DFT results

CaMgBi(100) surface (#139), 4.5-Å-thick slab | v2-sregTM | electron affinity 3.3 eV